Calculated properties

crystal & method & remark & ΔE_rxn (species adsorbed separately) [eV] \\
\hline
CH3CHCH2* dissociation into CH3CHCH* + H* on ScSi(010) (Sc/Si termination, c < a < b setting) & RPBE//rev-vdW-DF2 & not checked against measurements & -0.17 \\